Task: estimate the RPBE//rev-vdW-DF2 result for CH₃OH(ads) → CH₂OH(ads) + H(ads) on Ru(101̄5) with 1.2 nm⁻² of preadsorbed 2,3-dimethylbutadiene (1.69 nm² cell, dmbd: 2,3-dimethylbutadiene) (remark: any barrier to entering the layer is left out).
Answer: energy of the transition state relative to the gas-phase reactant 0.30 eV

Q: What does HSE06 + one-dimensional multiphonon theory give for a substitutional Ru impurity at the In site in bixbyite In₂O₃ (at the In site with 6 O neighbors (average distance 2.18 Å), spin moment 3 μB in the +2 charge state and 2 μB in the +1 charge state) (remark: the host also self-traps holes; the repulsion is overstated; such values missed their lab check badly, and real capture can be far faster)?
A: The direct multiphonon capture cross-section at 300 K (hole capture at charge +1) is 1.5e-22 cm², the direct multiphonon capture cross-section at 150 K (hole capture at charge +1) is 1.8e-24 cm², the direct multiphonon capture cross-section at 450 K (hole capture at charge +1) is 1.6e-21 cm², the direct multiphonon capture coefficient at 300 K (hole capture at charge +1) is 7.9e-16 cm³/s and the activation energy of the capture cross-section near 300 K (hole capture at charge +1) is 0.16 eV.

Q: What does PW6B95-D3(BJ)//ωB97X-D3(BJ) give for the gas-phase protolysis WF6 + HBr → WBrF5 + HF (remark: the same calculation in ωB97M-V missed its lab check on activation energies; part of the path wasn't followed, so the barrier may be higher)?
A: The activation enthalpy at 298 K (from separated reactants, singlet path) is 105.5 kJ/mol.

Q: What does HSE06 on r2SCAN geometries give for a Ga atom (bonded to 5 O; 3.56 Å from the defect) at an O vacancy (charge +2; the missing O was bonded to 3 Ga; nearest metals Ga at 1.7 Å, Ga at 2.1 Å, Ga at 2.8 Å, Ga at 3.1 Å and Ga at 3.6 Å) in amorphous Ga₂O₃ (remark: such values missed their lab check; a learned potential made the glass; includes a lasting rearrangement of the glass)?
A: The quadrupole coupling C_Q of ⁷¹Ga is -22.1 MHz.

Task: estimate the HSE06 at r2SCAN's lattice result for a pair made of a substitutional As impurity at the Si site and a C interstitial in 4H-SiC (4H polytype, charge -1, C1 symmetry, local vibrational mode: the 2nd highest of 2).
Answer: harmonic wavenumber 1026 cm-1

Q: What does DFT (r2SCAN) give for an O atom (of a hydroxyl; neighbours Ga at 1.91 Å (which has 4 O), In at 2.34 Å (6 O); H at 0.972 Å; 0.97 Å from the defect) at an O vacancy holding two H (charge +2; as one H on metal and a hydroxyl; the missing O was bonded to 2 In and 1 Ga; nearest metals In at 2.0 Å, In at 2.1 Å, Ga at 2.8 Å, Ga at 3.0 Å and Ga at 3.4 Å) in amorphous In-Ga-Zn-O (In:Ga:Zn = 3:2:1) (remark: such values missed their lab check; a learned potential made the glass; the sign means little, as η is near 1)?
A: The quadrupole coupling C_Q of ¹⁷O is -5.77 MHz and the field-gradient asymmetry η is 0.99.

Q: What does BEEF-vdW on rev-vdW-DF2 geometries give for an ordered monolayer of the alkyne C8H6 (R-C≡CH → RCC* + ½ H2, R = phenyl) on clean Ir(111) (remark: this kind of calculation missed its lab check)?
A: The packing density with the lowest energy per molecule (out of 3.93, 4.49 and 5.24) is 3.93 molecules/nm².

Task: estimate the LC-ωPBE-D3(BJ)/SMD//B3LYP-D4 with no outer waters result for the aqueous conversion of [La(C2O4)(OH)(H2O)5] (distorted dodecahedral, singlet, ligand bound by 2 carboxyl O) to [La(C2O4)(OH)(H2O)3] (trigonal prismatic, singlet, ligand bound by 2 carboxyl O) (balanced by liquid water; ligand, in any protonation state: oxalate) (remark: not checked against measurements).
Answer: standard Gibbs energy change at 25 °C -15.0 kJ/mol

Q: What does r2SCAN+rVV10 give for a C atom (in CHO; bonded to H and O, and to N of the surface) of reacted HCOOH (split into OH (on Si) and CHO (on N and Si)) on bare (0001) β-Si₃N₄ (surface coverage 0.67 nm⁻²) (remark: the surface is metastable, as it has a lower form; other products may be lower)?
A: The bond length C-H is 1.09 Å, the bond length C-O is 1.28 Å, the bond length C-N (to the surface) is 1.32 Å and the height above the adsorbate-free surface's top heavy atom is 0.9 Å.

Task: estimate the DFT (r2SCAN) result for decohesion between adjacent (100) planes in AlSb (F4̄3m, no. 216) (fracture surfaces ending in Al and Sb layers respectively, originally 1.54 Å apart) (remark: may depend on the slab's thickness).
Answer: largest atomic magnetic moment (rigidly separated, far apart) 0.18 μB

Task: estimate the r2SCAN+rVV10 result for zinc blende AlN with Ca on 16.7% of the cation sites and Ge on 16.7% of the cation sites (stress-free, one quasi-random Al32Ca8Ge8N48 cell).
Answer: volume per cation site 23.00 Å³

Q: What does r2SCAN-D4//ωB97X-D3(BJ) give for the formation of Ga(CH₃CH)(C₂H₅)₂ and HF from Ga(C₂H₅)₃ and a free F atom via gas-phase abstraction?
A: The reaction enthalpy at 298 K is -184.0 kJ/mol.

Task: estimate the DFT (r2SCAN) result for a substitutional Mo impurity at the Zn site in ordered Mg₀.₅Zn₀.₅O (Pmc2₁, no. 26) (chemically ordered alloy).
Answer: Bader charge of the Mo atom (defect charge +4) 2.82 e, Bader charge of the Mo atom (defect charge +3) 2.52 e and Bader charge of the Mo atom (defect charge +2) 2.16 e

Task: estimate the rev-vdW-DF2 result for an ordered monolayer of the alkene C14H28 (Ge-H* + R-CH=CH2 → Ge-CH2CH2R*, R = dodecyl) on Ge(111), with one H on each top Ge atom (3.61 molecules per nm², 1 per cell).
Answer: number of gauche bonds in the tails 0 per cell, mean number of bonds to the surface 1 per molecule and bond length from the molecule's C to the surface's Ge 2.01 Å

Task: estimate the HSE06 ΔSCF on r2SCAN geometries result for an O atom (neighbours Ga at 2.04 Å (which has 5 O), In at 2.19 Å (4 O), In at 2.20 Å (4 O), In at 2.21 Å (5 O); 2.54 Å from the defect) at an O vacancy with one H 2.5 Å away (charge -1; as H on metal; the missing O was bonded to 4 In; the metals nearest to the vacant site are In at 1.9 Å, In at 2.0 Å, In at 2.0 Å, In at 2.4 Å and In at 3.7 Å) in amorphous In-Ga-Zn-O (In:Ga:Zn = 4:1:1) (remark: not checked against measurements; a learned potential made the glass; the structure isn't a minimum in HSE06; it may ionize in a larger cell; metals trap two of the electrons, and in HSE06 such forms are almost never as stable as charge +1; includes a lasting rearrangement of the glass; without the cell's charged background, about 0.2 eV higher per unit of positive charge).
Answer: core-level O 1s binding-energy shift (relative to its element's mean in the defect-free film) 0.17 eV

Task: estimate the PBEsol on rescaled r2SCAN geometries result for an isolated 0.8 nm thick (101̄0) slab of Pt₂Al₃ (P3̄m1, no. 164) (atomic layers: 7, termination: Al on both faces) (remark: not checked against measurements).
Answer: excess energy over the bulk crystal (0 K, surplus atoms referred to Al metal) 0.353 eV/atom and excess energy per nominal surface area (0 K, surplus atoms referred to Al metal) 1.43 J/m²